Calculated properties

We ran DFT-r2SCAN on Zn₆Pt₄La (30-31) (P-6m2) and found that its surface energy is 1.23 J/m^2.
We ran r2SCAN+D4 on GaTbI (0001) (P-3m1) and found that its surface energy is 0.09 J/m^2.
We ran DFT-r2SCAN on the (0001) surface of Pd12PtCu6 (R-3) and found that its surface energy is 1.54 J/m^2.
We ran DFT-r2SCAN on Al₆TaHf (001) (P4/mmm) and found that its surface energy is 2.10 J/m^2.
When Nb₃PN (130) (Cmcm) is calculated with DFT-r2SCAN, the surface energy is 1.36 J/m^2.
We ran r2SCAN+rVV10 on the (001) surface of Gd3RuO7 (Cmcm) and found that its surface energy is 1.57 J/m^2.
We ran DFT-r2SCAN on Pt₇Mg₁₂Sr₂ (41-50) (P-6) and found that its surface energy is 1.02 J/m^2.
When MgCaBa₄Si₈B₄O₂₈ (110) (Cm) is calculated with DFT-r2SCAN, the surface energy is 1.04 J/m^2.